{"formula": "amorphous Al2O3 surface with an OH density of 7.2 nm⁻²", "case": "reaction [C6H5N]H* + Mo(NtBu)2(NMe2)2 → [C6H5N]Mo(NtBu)2(NMe2)* + HNMe2 (Mo(NtBu)2(NMe2)2 = bis(tert-butylimido)bis(dimethylamido)molybdenum) at a full inhibitor layer of aniline (bound by aniline + OH* → C6H6N* + H2O; 4.5 per nm²), less one molecule per cell,, surface cell area 1.11 nm², p = 10 Pa", "xc": "transition-state theory on optB88-vdW//r2SCAN+rVV10", "remark": "not checked against measurements; one patch of a glass that a learned potential made; the slab has a lower form; with estimated vibrations", "decadic logarithm of the reverse reaction rate constant, k in s⁻¹, at 250 °C": 8.9, "log10 of the reaction probability per impingement at T = 250 °C": -25.7}
{"formula": "reaction Pt(PF3)3* → Pt(PF3)2* + PF3* on Si-terminated PtSi(011) (axes b < a < c)", "xc": "harmonic transition-state theory on rev-vdW-DF2", "remark": "this method missed its lab check on barriers", "log10 kf(200 °C) in s⁻¹": 9.7, "log10 kf(300 °C) in s⁻¹": 10.4, "log10 kf(400 °C) in s⁻¹": 10.8, "log10(k_rev/s⁻¹) at 300 °C, per site at unit coverages": 7.6}
{"formula": "interstitial H in loosely packed, low-density amorphous InGaZnO4 (4.75 g/cm³)", "case": "realization no. 2 of the 168-atom cell", "xc": "HSE06 (relaxed in HSE06) + transition-state theory with r2SCAN prefactors", "remark": "a learned potential made the glass; the activation energy is too high, to judge by measurements", "log10 of the defect diffusion coefficient in cm²/s at 100 °C, with the Fermi level at the CBM and trapping at charge -1": -23.7, "log10 of the defect diffusion coefficient in cm²/s at 200 °C, with the Fermi level at the CBM and trapping at charge -1": -19.0, "log10 of the defect diffusion coefficient in cm²/s at 300 °C, with the Fermi level at the CBM and trapping at charge -1": -15.9, "log10 of the defect diffusion coefficient in cm²/s at 400 °C, with the Fermi level at the CBM and trapping at charge -1": -13.7}
{"formula": "In substituting for one Mo atom at a depth of 2.1 Å in Mo(110)", "xc": "rev-vdW-DF2", "perpendicular height of indium measured from the outermost atoms of the clean surface [angstrom]": -2.11, "In off-centering distance [angstrom]": 0.01, "shortest In–Mo distance [angstrom]": 2.80, "atoms-in-molecules (AIM) charge of indium [e]": -0.02, "greatest distance moved by a host atom [angstrom]": 0.18}
{"formula": "amorphous Ta2O5 with 4.7 OH per nm²", "case": "band of the bend of OH bonded to Ta (the highest in wavenumber of 3 such; one mode per cell), 1.3 nm² cell", "xc": "r2SCAN+rVV10", "remark": "such values missed their lab check in r2SCAN+rVV10; one small patch, and a learned potential made the glass", "vibrational frequency in the harmonic approximation [cm^-1]": 860, "harmonic wavenumber ν̃ of the deuterated analogue (D instead of H) [cm^-1]": 624}
{"formula": "Cu in place of one Co atom 0.9 Å below the Co/Si-terminated CoSi(100) surface", "xc": "r2SCAN+rVV10 on rescaled rev-vdW-DF2 geometries", "remark": "the same calculation in rev-vdW-DF2 missed its lab check on pure metals; the slab may have a lower magnetic state", "E_seg (vs. equivalent site 4.3 Å deep, negative when this site is preferred) [eV]": -0.39}
{"formula": "α-cristobalite SiO2(101) with 4.9 Q3 silanols (single Si-OH) per nm²", "case": "reaction O-SiMe3* + [AlMe2(OiPr)]2 → O-Al2Me3(OiPr)2* + SiMe4 (inhibitor's displacement; following O-H* + SiMe3(NMe2) → O-SiMe3* + HNMe2; the grafted Si is bonded to one O of the surface), 1.63 nm² surface cell", "xc": "r2SCAN+rVV10", "Al-O bond length of the newly formed bond in the product [angstrom]": 1.74}
{"formula": "clean MgO(100)", "case": "Al atom (bonded to 2 C and Cl, and to O of the surface) of intact adsorbed AlMe2Cl, adsorbate coverage of 0.71 per nm²", "xc": "HSE06 ΔSCF on r2SCAN+rVV10 geometries", "remark": "its lab check passed, but had no case like this; its calibration, in a metal, may not carry over", "BE(Al 2p3/2) relative to E_vac of the surface prior to adsorption (single-line experimental calibration) [eV]": 77.50}
{"formula": "amorphous Si3N4, surface groups: 4.3 NH2/nm² + 4.3 NH/nm²", "case": "reaction C5HF6O2* + H2 → Hhfac + H* at a full inhibitor layer of hexafluoroacetylacetone (enol) (bound by Hhfac + NH2* → C5HO2F6* + NH3; 1.7 per nm²), surface cell area 1.16 nm², p = 10 Pa", "xc": "transition-state theory on optB88-vdW//r2SCAN+rVV10", "remark": "r2SCAN+rVV10 missed its lab check on layers' densities and losses; its edge-sharing tetrahedra may be unusually reactive; one patch of a glass that a learned potential made; the slab has a lower form", "Arrhenius Ea of the reaction from the adsorbed state at 250 °C [eV]": 2.02, "log10 of the rate constant from the adsorbed state in s⁻¹ at 250 °C": -10.6, "decadic logarithm of the reverse reaction rate constant, k in s⁻¹, at 250 °C": -0.4, "kB T² d ln k_des/dT for the gaseous product at 250 °C [eV]": 0.75, "log10(k_des/s⁻¹) of the gaseous product at 250 °C": 10.2, "log10 of the reaction probability per impingement at T = 250 °C": -22.6}
{"formula": "Ti5Ge3", "sg": "P63/mcm", "case": "r2SCAN structure", "xc": "HSE06 + Boltzmann transport with a constant mean free path", "remark": "the same calculation in r2SCAN missed its lab check; a component's sign depends on the scattering that is assumed", "295 K ordinary Hall coeff. (low field, B along a, − for electrons, + for holes) [×10⁻¹⁰ m³/C]": 2.22, "ordinary weak-field Hall coefficient at 295 K with the field along the c axis (negative for electron-like carriers) [×10⁻¹⁰ m³/C]": 11.7, "295 K ordinary Hall coeff. (low field, avg. over directions, − for electrons, + for holes) [×10⁻¹⁰ m³/C]": 5.37}
{"formula": "adlayer of Cp on Al-terminated θ-CuAl2(001)", "case": "surface cell area 1.46 nm²", "xc": "r2SCAN+rVV10//rev-vdW-DF2", "remark": "not checked against measurements; the surface itself rearranges", "average formation energy per adsorbed species at 4.8 per square nanometre, relative to CH4 and H2 in the gas phase [eV]": 6.36, "average formation energy per adsorbed species at 5.5 per square nanometre, relative to CH4 and H2 in the gas phase [eV]": 6.67}
{"formula": "antipolar HfO2 (orthorhombic, Pbca, No. 61) with cation-site occupancies of 12.5% Al and 6.25% Ti and a compensating O-site vacancy fraction of 3.12%", "case": "zero stress, one Hf26Al4Ti2O62 special quasirandom structure (SQS)", "xc": "GGA-PBEsol", "remark": "not checked against measurements; the polar phase is strongly distorted", "E − E_Pca2_1 [meV per formula unit]": 9.4}
{"formula": "amorphous indium zinc oxide with an atomic In:Zn ratio of 2:1", "case": "O atom (bonded to 3 In; 2.63 Å from the defect) at interstitial H (charge -1; as H on metal; nearest metals Zn at 1.6 Å, In at 2.1 Å, In at 3.1 Å, In at 3.6 Å and Zn at 3.6 Å)", "xc": "r²SCAN", "remark": "not checked against measurements; a learned potential made the glass; usually not the lowest form at this charge; without the cell's charged background, about 0.2 eV higher per unit of positive charge; with the core hole its sign may differ", "initial-state O 1s binding energy relative to the average for oxygen in the defect-free film [eV]": -0.82, "initial-state chemical shift of the O 1s XPS binding energy from the same atom's defect-free value [eV]": -0.33}
{"formula": "gas-phase reaction Fe(C4H6)(CO)3 → Fe(C4H6)(CO)2 + CO", "case": "C4H6: butadiene", "xc": "CCSD(T)//PBE0-D3(BJ)", "remark": "a ground state's spin is unsure; a large T1 diagnostic", "bond strength as the dissociation enthalpy at T = 298 K [kJ mol⁻¹]": 202.8}
{"formula": "Ru(0001) slab with an ordered (2×2) overlayer of O adatoms in threefold hcp positions (¼ monolayer)", "case": "Mo atom (in C6H6Mo; bonded to 6 C, and to O and 3 Ru of the surface) of reacted Mo(C6H6)2 (split into C6H6Mo (on O and Ru) and C6H6 (with no bond to the surface)), adsorbate coverage of 0.99 per nm²", "xc": "r2SCAN ΔSCF on r2SCAN+rVV10 geometries", "remark": "not checked against measurements; other products may be lower; less sure for a transition metal in a compound", "Mo 3d5/2 chemical shift from molybdenum bonded to 12 C in the free Mo(C6H6)2 molecule, vacuum-referenced by adding the adsorbate-free surface's work function [eV]": 0.80, "Mo 3d5/2 binding-energy shift excluding final-state relaxation, with the pre-adsorption surface work function added (reference: Mo bonded to 12 C in gas-phase Mo(C6H6)2) [eV]": 3.63, "final-state (FS) term of the Mo 3d5/2 CLS (ref. Mo bound to 12 C in Mo(C6H6)2 gas, adsorbate-free surface WF added) [eV]": -2.83}
{"formula": "electron-induced heterolytic cleavage TiOI2 → TiOI⁺ + I⁻ in the gas phase", "xc": "PBE0-D3(BJ)//ωB97X-D3(BJ)", "remark": "not checked against measurements", "minimum energy thermochemically required for the reaction at 0 K [eV]": 7.97}
{"formula": "wurtzite ZnO", "case": "C_{O}, charge -1, spin 1/2, about C1 symmetry, nucleus: O with 4 Zn at 1.96 to 2.04 Å, 3.19 Å from the atom with the most spin", "xc": "DD-PBE0 on HSE06 geometries", "Fermi contact hyperfine coupling a_iso of ¹⁷O [MHz]": -25.7, "anisotropic part b of the ¹⁷O hyperfine interaction (A∥ = a_iso + 2b) [MHz]": -5.96, "¹⁷O NQCC [MHz]": -0.23, "atomic spin population (Voronoi partitioning) [electrons]": 0.037}
{"formula": "PF3 adspecies on the Si termination of NiSi2(111)", "xc": "optB88-vdW//rev-vdW-DF2", "remark": "the same calculation in rev-vdW-DF2 missed its lab check", "surface binding energy of the adsorbate, Eb (negative if bound) [eV]": -0.36, "formation energy referenced to gas-phase HF, PH3 and H2 [eV]": -1.90}
{"formula": "adsorbed CHCHCCH on Ir(211)", "xc": "rev-vdW-DF2", "net adsorbate charge (Bader partitioning of the electron density) [e]": -0.53, "Δφ on adsorption at 1.09 nm² per adsorbate [eV]": -0.51, "highest-frequency harmonic mode of the adsorbate [cm^-1]": 3009}
{"formula": "W", "sg": "Pm-3n, No. 223", "case": "O_{i}, energetically favored site, oxygen surrounded by 5 W, supplied by H2O decomposition giving off H2", "xc": "RPBE on rescaled r2SCAN geometries", "remark": "the same calculation in r2SCAN missed its lab check on heats of solution", "solution energy E_sol excluding zero-point energy [eV]": 2.47, "energy of solution corrected for zero-point vibrations using r2SCAN frequencies [eV]": 2.28}
{"formula": "amorphous indium gallium zinc oxide with an atomic ratio of In:Ga:Zn = 1:3:6", "case": "Zn atom (bonded to 4 O; 3.74 Å from the defect) at an O vacancy holding one H (charge +1; as H on metal; the missing O was bonded to 1 Ga and 2 Zn; nearest metals Ga at 1.8 Å, Zn at 1.9 Å, Zn at 2.3 Å, Zn at 2.6 Å and Ga at 3.3 Å)", "xc": "r²SCAN", "remark": "such values missed their lab check; a learned potential made the glass", "⁶⁷Zn quadrupole coupling constant (C_Q) [MHz]": 37.8, "ηQ": 0.55}
{"formula": "SiHI_ads → SiH_ads + I_ads on silicon-terminated Mo3Si(110)", "xc": "harmonic transition-state theory on rev-vdW-DF2", "remark": "this method missed its lab check on barriers", "log10 kf(200 °C) in s⁻¹": 12.1, "log10 kf(300 °C) in s⁻¹": 12.2, "log10 kf(400 °C) in s⁻¹": 12.3, "log10(k_rev/s⁻¹) at 300 °C, per site at unit coverages": 10.5}
{"formula": "TiO2 in the rutile structure with Sn occupying 1 of the Ti sites in 8 formula units", "case": "P1 film, (110) orientation, epitaxially clamped to IrO2", "xc": "GGA-PBEsol", "remark": "not checked against measurements", "strain-induced energy change ΔE from the zero-stress state [meV per formula unit]": 111.8, "mean biaxial stress (negative if compressive) [GPa]": 4.7, "in-plane misfit strain from the basal lattice constant (tensile positive) [%]": -3.25, "in-plane strain ε∥ applied via c (> 0 for tension) [%]": 6.07}
{"formula": "amorphous HfO2 sandwiched between TiN(001) electrodes with 5.2 additional O atoms/nm²", "case": "N atom (bonded to 1 N at 1.34 Å and 3 Ti at 1.94 to 2.01 Å; 2.6 Å from the defect's centre; 0.3 Å into the electrode from the electrode's outer plane) at interstitial F (2.3 Å into the electrode from the electrode's outer plane) in a stack", "xc": "r²SCAN", "remark": "one small model of the interface; the stack has a lower, rebuilt form; includes a wider rearrangement of the stack; atoms move off their sites; a lower structure may be missing", "ground-state Bader charge of N [e]": -0.94}
{"formula": "the gas-phase ion-pair formation e⁻ + SiH3CH2SiH2Me → CH3SiH2CH2SiH2⁺ (rearranged) + H⁻ + e⁻", "case": "parent molecule: 1,3-disilabutane", "xc": "B2GP-PLYP-D3(BJ)//ωB97X-D3(BJ)", "remark": "not checked against measurements", "minimum energy thermochemically required for the reaction at 0 K [eV]": 9.57}
{"formula": "polar orthorhombic (Pca21) Hf0.5Zr0.5O2 with La on 12.5% of the cation sites and compensating vacancies on 3.12% of the O sites", "case": "(111) film at 0% biaxial strain, one quasi-random Hf14Zr14La4O62 cell, single domain, axis 1 the long one and 3 along the polarization as counted from fluorite", "xc": "r²SCAN", "remark": "not checked against measurements", "elastic stiffness coefficient c11 (Voigt notation) [GPa]": 289, "elastic stiffness coefficient c22 (Voigt notation) [GPa]": 347, "elastic stiffness coefficient c33 (Voigt notation) [GPa]": 362, "elastic stiffness coefficient c23 (Voigt notation) [GPa]": 131, "elastic stiffness coefficient c13 (Voigt notation) [GPa]": 114, "elastic stiffness coefficient c12 (Voigt notation) [GPa]": 114}
{"formula": "amorphous WO3 with 4.1 OH per nm² (a model of tungsten's native oxide)", "case": "(dimethylamino)trimethylsilane adsorbed, 1.46 nm² cell, gas at 10 Pa", "xc": "transition-state theory on ωB97M-V//r2SCAN+rVV10", "remark": "not checked against measurements; one patch of a glass that a learned potential made", "log10(equilibrium coverage) of the molecularly adsorbed species at 250 °C, as a fraction of sites and with reactions neglected": -8.1}
{"formula": "NH adsorbed on Ni-terminated δ-Ni2Si(100) (axes b < a < c)", "xc": "rev-vdW-DF2", "remark": "this method missed its lab check", "ΔE_form (ref. NH3(g) and H2(g)) [eV]": 0.09}
{"formula": "O segregated at the Σ5 (310)[001] symmetric tilt grain boundary in fcc Rh", "case": "solute coverage of one atom per 0.91 nm²", "xc": "r²SCAN", "remark": "only its sign was checked against measurements", "Δ(2γ_int) per solute atom in the Rice-Wang model, solute at its most stable site on either fracture surface (negative = embrittling) [eV]": -2.10, "change in work of separation per unit area (solute at its most stable site on either fracture surface) [J m-2]": -0.37}
{"formula": "the reaction Mo((CH3)3CN)2(N(CH3)2)2(g) + 2 SiH3CH3(g) → MoSi2(s) + 2 CH3C(CH2)CH3(g) + 2 CH3NCH2(g) + 2 HCN(g) + 7 H2(g)", "xc": "RPBE//rev-vdW-DF2", "remark": "this method missed its lab check, putting depositions too far uphill", "electronic energy of reaction [eV]": 5.36, "thermodynamic driving force as ΔG of reaction at 200 °C, each gas at 1 bar [eV]": -2.28, "thermodynamic driving force as ΔG of reaction at 300 °C, each gas at 1 bar [eV]": -3.60, "thermodynamic driving force as ΔG of reaction at 400 °C, each gas at 1 bar [eV]": -4.94}
{"formula": "porous OSG low-k dielectric (SiCOH) with Si:CH3 = 3:2 (represented by Si27C18O45H54)", "case": "reaction Si-CH3 + NH3 → Si-NH2 + CH4 of one molecule with one Si-CH3 bond, arithmetic mean across 3 typical bonds", "xc": "PBE0-D3(BJ) on r2SCAN+rVV10 geometries", "remark": "barely checked against measurements; the glass is a bond-switching model; probably about 0.2 eV too low, to judge by coupled cluster on molecules", "ΔE‡ (relative to the separated gas molecule and glass) [eV]": 2.23, "energy barrier relative to the most stable pre-reaction complex at the bond [eV]": 2.56}
{"formula": "Ti_Al in Al3Ti(110) (Al termination, depth 4.0 Å)", "xc": "rev-vdW-DF2", "perpendicular height of titanium measured from the outermost atoms of the clean surface [angstrom]": -3.96, "Ti off-centering distance [angstrom]": 0.01, "distance d(Ti–Ti) to the nearest Ti [angstrom]": 2.75, "shortest Ti–Al distance [angstrom]": 2.85, "atoms-in-molecules (AIM) charge of titanium [e]": 0.56, "greatest distance moved by a host atom [angstrom]": 0.11}